Simulation summary

r2SCAN-D4/SMD//B3LYP-D4 with no outer waters gives [RuO(OH)₄](aq) + HF(aq) = [RuO₂F(OH)(H₂O)](aq) + H₂O (remark: not checked against measurements, and ωB97M-V/SMD's mean absolute error on binding constants is 8.1 log units) a log_10 K (25 °C) of -1.6.
TASK gives V_O with added H near the a-HfO₂/a-In₃GaZn₂O₈ interface (d_int = 1.2 Å (in a-In₃GaZn₂O₈, from interface #1)) (remark: one site in one model; the glass itself may hold the carrier; the passivant doesn't stay bonded at the defect; the same calculation in HSE06 missed its lab check) a defect level (+2/+1) above EV of a-In₃GaZn₂O₈ of 0.68 eV.
PBE0-D3(BJ)/SMD//B3LYP-D4 gives the scission of the Si-N bond of Si(OH)₃-NHSi(OH)₃ (a Si3N4 model cluster) by HF₂⁻ in aqueous solution (3 additional explicit water molecules, 1 M etchant, associative mechanism) (remark: this method missed its lab check) a G_rel of the reactant complex (RC) at 25 °C, with the infinitely separated reactants set to zero of -2.8 kJ mol⁻¹, a free energy of the Si–F bond-forming transition state TS1 relative to the isolated reactants at 25 °C of 45.2 kJ mol⁻¹, a ΔGIM relative to the sum of the isolated reactants (adduct intermediate, T = 25 °C) of -12.0 kJ mol⁻¹, a ΔG of TS2 vs. separated reactants (Si–N cleavage, 25 °C) of -0.3 kJ mol⁻¹ and a relative Gibbs energy of the post-reaction complex (25 °C, separated reactants as zero) of -43.2 kJ mol⁻¹.
r2SCAN+rVV10 predicts that MeNH2 adsorbed on Ru(0001), with a full layer of H in fcc hollows (molecular adsorption, coverage 0.99 nm⁻²) has a q_ads (Bader, net) of 0.16 e and a work function shift upon adsorption of -1.01 eV.
r2SCAN-D4//PBE0-D3(BJ) gives the gas-phase reaction [Ba(OMe)2]2 → 2 Ba(OMe)2 (remark: not checked against measurements) a ΔH_298K of dissociation of 194.7 kJ mol⁻¹.
r2SCAN+rVV10 predicts that polar orthorhombic (Pca21) ZrO2 with Mg on 3.12% of the cation sites and compensating vacancies on 1.56% of the O sites ((111) film at -3% biaxial strain, one quasi-random Zr31MgO63 cell, single domain, axis 1 the long one and 3 along the polarization as counted from fluorite) (remark: not checked against measurements) has a stiffness tensor element c44 of 84 GPa, a stiffness tensor element c55 of 90 GPa and a stiffness tensor element c66 of 123 GPa.
RPBE on r2SCAN geometries predicts that Mo replacing Ta at a stacking fault with (0001) fault plane in TaSi₂ (tantalum disilicide) in #180 (R = 1/6[21̄1̄0]) (remark: not checked against measurements) has a ΔE_seg (site adjacent to the fault plane, nearest position, negative = segregation favored) of 0.044 eV and a minimum segregation energy among sites near the fault, negative if attractive of -0.043 eV.
HSE06 hybrid DFT gives polar orthorhombic (Pca21) ZrO2 with Gd on 6.25% of the cation sites, Ce on 3.12% of the cation sites and compensating vacancies on 1.56% of the O sites (stress-free, one quasi-random Zr29Gd2CeO63 cell) (remark: not checked against measurements) a mean optical dielectric constant of 4.65.
PBEsol on HSE06 geometries predicts that a nearest-neighbor V_O–C_O pair in ordered Hf₀.₅Zr₀.₅O₂ in #7 (polar orthorhombic phase, Hf and Zr in alternate (001) planes, charge +3, spin 1/2, on the O site with 1 Hf and 2 Zr at a mean 2.11 Å and the O site with 2 Hf and 1 Zr at a mean 2.11 Å, about C1 symmetry, nucleus: Zr with 7 O at 2.09 to 2.29 Å, 3.18 Å from the atom with the most spin) (remark: the isotropic part is numerically unsure by about 3 MHz; the isotropic part lacks core polarization) has a ⁹¹Zr Fermi contact term A_iso of -23.8 MHz.
r2SCAN+rVV10//rev-vdW-DF2 predicts that the elementary step CH₃CH* + * → CH₃* + CH* on Ir(111) (remark: not checked against measurements) has a reaction energy relative to isolated adsorbed species, without coadsorbate interactions of -0.55 eV.
r2SCAN meta-GGA gives an O atom (neighbours Ga at 1.89 Å (which has 5 O), Ga at 1.89 Å (5 O), In at 2.21 Å (6 O); 2.42 Å from the defect) at interstitial H (charge -1; as H on metal; nearest metals Zn at 1.6 Å, Ga at 1.9 Å, Zn at 2.3 Å, Ga at 2.8 Å and Ga at 3.0 Å) in non-crystalline In–Ga–Zn oxide with [In]:[Ga]:[Zn] = 2:3:1 (remark: not checked against measurements; a learned potential made the glass; usually not the lowest form at this charge; without the cell's charged background, about 0.2 eV higher per unit of positive charge; with the core hole its sign may differ) an initial-state O 1s binding energy relative to the average for oxygen in the defect-free film of -0.62 eV and an initial-state O 1s core-level binding energy shift relative to the same atom in the defect-free structure of -1.01 eV.
HSE06-D3(BJ)//r2SCAN+rVV10 with a CCSD(T) cluster correction predicts that the etch step (*Ge)2(*SiH)GeH + CH3(g) → (*Ge)2(*SiH)Ge• + CH4(g) (CH3• taking H) on Si₀.₅Ge₀.₅(100)-(2×1) with one H per dimer atom (lateral cell area of 1.22 nm²) (remark: this method missed its lab check on barriers; no saddle was found; one random arrangement of the alloy; semilocal DFT tends to lower or remove radicals' barriers) has an overall energy barrier, desorption included (largest energy rise from any state to any later state) of 0.16 eV.
transition-state theory with Eckart tunneling on PBE0-D3(BJ)//ωB97X-D3(BJ) gives H + MoOCl₄ → HCl + MoOCl₃ (abstraction, gas phase) (remark: not checked against measurements) a log10(k∞/cm³ molecule⁻¹ s⁻¹) at 100 °C of -9.5, a log10(k∞/cm³ molecule⁻¹ s⁻¹) at 200 °C of -9.5, a log10(k∞/cm³ molecule⁻¹ s⁻¹) at 300 °C of -9.6 and a log10(k∞/cm³ molecule⁻¹ s⁻¹) at 400 °C of -9.5.
PBEsol on HSE06 geometries predicts that Mg_Sn in rutile tin dioxide (charge -1, spin 1/2, about Cs symmetry, nucleus: Sn with 6 O at 2.01 to 2.08 Å, 4.66 Å from the atom with the most spin) has a Voronoi spin population of the atom of -0.001 electrons.
r2SCAN on r2SCAN+rVV10 geometries gives intact adsorbed Sn(OMe)4 on hydroxylated α-Al2O3(0001), with 15.3 bridging OH per nm² (coverage 0.73 per nm²) an adsorption-induced vacuum level shift ΔE_vac (relative to the surface without adsorbate) of 0.20 eV.
DFT (PBEsol) gives a single Mo atom adsorbed on Ti(0001) at a biaxial strain of −1.5% (remark: the program warned about an electronic state; functionals disagree on its spin) a nearest Ti neighbor distance in the transition-state geometry of the most favorable hop of 2.20 angstrom, an adatom z coordinate at the saddle point of the easiest hop, with the clean surface's topmost atom at z = 0 of 1.56 angstrom and a Hirshfeld spin moment (absolute value) of the diffusing adatom at the top of the lowest hopping barrier of 0.00 μB.
HSE06-D3(BJ)//r2SCAN+rVV10 gives the reaction Cu* + HCOOH(g) → Cu(HCOO)* + H* (on O) at a top Cu atom (originally bonded to 3 O) on CuO(111) at zero adsorbate coverage (lateral cell area of 1.39 nm²) (remark: not checked against measurements; r2SCAN+rVV10 distorts this crystal's cell) a ΔE of ligand uptake of -2.25 eV.
ωB97M-V//ωB97X-D3(BJ) gives the dipolar dissociation (DD) channel e⁻ + CFI → F⁻ + [CI]⁺ + e⁻ (gas phase) (remark: not checked against measurements; unsure, as CCSD(T) disagrees) a thermochemical threshold at 0 K of 10.25 eV.
DFT-LDA gives Y/F co-substituted rutile TiO₂ (2 Ti-site Y and 2 O-site F per 8 f.u.) (minimum-energy configuration among those examined, no residual stress, sp. gr. P1, rutile parent-cell axes (a ≤ b)) (remark: not checked against measurements; the rutile cell is partly reconstructed; undoped rutile TiO2 comes out much too soft; includes local shifts around the defects) an avg. Ti polar shift ∥ a of 0.002 angstrom, a mean Ti polar displacement along the b axis of 0.036 angstrom, a mean polar displacement Δ_Ti along c of 0.000 angstrom and an ionic polarization P_ion (nominal charges) of 7.4 μC/cm².
rev-vdW-DF2 predicts that the surface reaction Al(Me-amd)I(ads) → Al(Me-amd)(ads) + I(ads) on RhAl(110) with mixed Al/Rh termination (Me-amd: N,N'-dimethylacetamidinate) has a breaking Al-I bond distance at the TS of 3.03 angstrom, a magnitude of the imaginary vibrational wavenumber at the saddle point, slab kept rigid of 20 cm^-1, a net adsorbate charge at the transition state from Bader analysis of 0.68 e and a zero-point energy correction to the forward activation energy of -0.01 eV.
rev-vdW-DF2//r2SCAN+rVV10 gives the reaction [C5H9O2]* + Ru(EtCp)2 → EtCp* + [C5H9O2]Ru(EtCp)* (Ru(EtCp)2 = bis(ethylcyclopentadienyl)ruthenium) at a full inhibitor layer of pivalic acid (bound by tBuCOOH → C5H9O2* + ½ H2; 3.9 per nm²) on clean (100)-oriented TiN surface (lateral cell area: 1.78 nm²) (remark: not checked against measurements; from a constrained structure, not a true saddle; its electronic state is in doubt; the reference layer relaxed to a lower form) a surface reaction barrier starting from the adsorbed state of 10.50 eV.
B2GP-PLYP-D3(BJ)//ωB97X-D3(BJ) gives the gas-phase dissociation ZrEtCl2 → ZrEtCl + Cl (remark: not checked against measurements; a ground state's spin is unsure) a ΔE_diss(0 K) of 5.42 eV.
HSE06 (relaxed in HSE06) gives interstitial F in amorphous In-Ga-Zn oxide (In:Ga:Zn = 1:3:6) (at a site where it rests at charge -1 as a fluoride ion, with F bonded to Zn at 1.98 Å, Zn at 1.98 Å, Fermi level at the conduction band minimum, against ½F2) (remark: a learned potential made the glass; not checked against measurements; one site in one model) an energy of formation for charge state -1 of -3.27 eV.
ωB97X-D3(BJ) predicts that gaseous SnF(OH)⁺ (doublet, cation of: fluoro(hydroxo)tin) has a harmonic vibrational frequency of mode 1 of 6 (ascending order) of 148 cm^-1, a harmonic vibrational frequency of mode 2 of 6 (ascending order) of 320 cm^-1, a harmonic vibrational frequency of mode 3 of 6 (ascending order) of 568 cm^-1, a harmonic vibrational frequency of mode 4 of 6 (ascending order) of 681 cm^-1, a harmonic vibrational frequency of mode 5 of 6 (ascending order) of 824 cm^-1 and a harmonic vibrational frequency of mode 6 of 6 (ascending order) of 3758 cm^-1.